DFT results

Q: What does ωB97M-V//ωB97X-D3(BJ) give for gaseous BMe(NEt2)⁻ (anion of: (diethylamido)(methyl)boron) (remark: more diffuse functions might bind the anion more; the ion is at best metastable)?
A: The lowest-energy spin multiplicity is 1.

Task: estimate the ωB97M-V//ωB97X-D3(BJ) result for gaseous MoF4 (name: molybdenum tetrafluoride).
Answer: lowest-energy spin multiplicity 3

Task: estimate the ωB97M-V//ωB97X-D3(BJ) result for gaseous Ru(O2CH)3⁺ (cation of: tris(formato)ruthenium).
Answer: lowest-energy spin multiplicity 3

Q: What does ωB97M-V//ωB97X-D3(BJ) give for gaseous W(O)Me2⁺ (cation of: dimethyloxotungsten)?
A: The lowest-energy spin multiplicity is 2.

Q: What does ωB97M-V//ωB97X-D3(BJ) give for gaseous RuMe2⁺ (cation of: dimethylruthenium)?
A: The lowest-energy spin multiplicity is 4.

Task: estimate the ωB97M-V//ωB97X-D3(BJ) result for gaseous MoCl3(NCMe) (name: (acetonitrile)trichloromolybdenum).
Answer: lowest-energy spin multiplicity 4

Task: estimate the ωB97M-V//ωB97X-D3(BJ) result for gaseous Ni(O)H⁺ (rearranged, cation of: hydridooxonickel).
Answer: lowest-energy spin multiplicity 3

Task: estimate the ωB97M-V//PBE0-D3(BJ) result for gaseous As(NMe2)2.
Answer: spin multiplicity 2S+1 of the electronic ground state 2

Q: What does ωB97M-V//PBE0-D3(BJ) give for gaseous MnCp2 (remark: a ground state's spin is unsure)?
A: The spin multiplicity 2S+1 of the electronic ground state is 6.

Task: estimate the ωB97M-V//ωB97X-D3(BJ) result for gaseous Ir(O)H⁺ (cation of: hydridooxoiridium).
Answer: lowest-energy spin multiplicity 4

Task: estimate the ωB97M-V//ωB97X-D3(BJ) result for gaseous Zr(MeCp)2(OMe)⁻ (anion of: methoxobis(methylcyclopentadienyl)zirconium) (remark: more diffuse functions might bind the anion more).
Answer: lowest-energy spin multiplicity 1

Q: What does ωB97M-V//ωB97X-D3(BJ) give for gaseous Re(OH) (name: hydroxorhenium)?
A: The lowest-energy spin multiplicity is 5.

Q: What does ωB97M-V//ωB97X-D3(BJ) give for gaseous SeO (name: selenium monoxide)?
A: The lowest-energy spin multiplicity is 3.

Q: What does ωB97M-V//ωB97X-D3(BJ) give for gaseous IrCl(NH2) (name: amidochloroiridium) (remark: a ground state's spin is unsure)?
A: The lowest-energy spin multiplicity is 2.

Task: estimate the ωB97M-V//ωB97X-D3(BJ) result for gaseous TiCpF (name: (cyclopentadienyl)fluorotitanium).
Answer: lowest-energy spin multiplicity 3

Q: What does ωB97M-V//PBE0-D3(BJ) give for gaseous VCl3(OiPr)?
A: The spin multiplicity 2S+1 of the electronic ground state is 2.

Task: estimate the ωB97M-V//ωB97X-V result for gaseous Ru(PhEt) (PhEt: ethylbenzene).
Answer: 2S+1 (ground state) 3

Q: What does ωB97M-V//ωB97X-D3(BJ) give for gaseous IrO2I2⁺ (rearranged, cation of: diiododioxoiridium)?
A: The lowest-energy spin multiplicity is 1.

Q: What does ωB97M-V//ωB97X-D3(BJ) give for gaseous RhH3 (name: rhodium trihydride)?
A: The lowest-energy spin multiplicity is 1.

Task: estimate the ωB97M-V//ωB97X-D3(BJ) result for gaseous AlH(SMe)⁻ (anion of: hydrido(methanethiolato)aluminium).
Answer: lowest-energy spin multiplicity 1

Task: estimate the ωB97M-V//ωB97X-D3(BJ) result for gaseous Ru(cod)⁻ (anion of: (1,5-cyclooctadiene)ruthenium) (remark: more diffuse functions might bind the anion more).
Answer: lowest-energy spin multiplicity 2